Computed values

[rev-vdW-DF2] CrISb (P-6m2, hexagonal): ΔHf = 0.05 eV/atom
[GGA-PBEsol] ordered In1.5Al0.5O3 (R3, rhombohedral), +1.6% biaxial strain in the (0001) plane, other dimensions held: electron effective mass m* = 0.19 m₀
[GGA-PBE] BeS4Zn3 (P3m1, trigonal) (remark: doubtful): softest optical mode frequency at q = 0 (negative if unstable) = 61.87 1/cm
[DFT-LDA] Mo3ReS8 (P-6m2, hexagonal), -3% uniaxial strain along [1-100]: density of electronic states g(E) within roughly 0.4 eV on either side of the Fermi level = 0.238 states/eV per atom
[GGA-PBEsol] Al5As2C6Ga5 (P3m1, trigonal), -0.5% biaxial strain in the (0001) plane: calculated band gap = 0.00 eV
[GGA-PBEsol] Nb2TiC3 (Immm): density of electronic states g(E) within roughly 0.2 eV on either side of the Fermi level = 0.331 states/eV per atom
[GGA-PBEsol] hcp Sc (P63/mmc), at 6 GPa: unit cell dimension a = 3.185 Å, c-axis lattice parameter = 4.918 Å, mass density = 3.457 g/cm³, ⟨dNN⟩ = 3.070 Å, shortest Sc–neighbor distance in the first coordination shell = 3.070 Å, maximum first-shell bond length around scandium = 3.185 Å; vs measured: Sc (hexagonal, P63/mmc) at ambient pressure: a = 3.308, c = 5.265 Å; Sc (α, P63/mmc) at ambient pressure: density = 2.989 g/cm³ (273 K)
[DFT-LDA] C3HfTa2 (Immm, orthorhombic), -1.5% biaxial strain in the (001) plane: volume per atom = 10.8 Å3/atom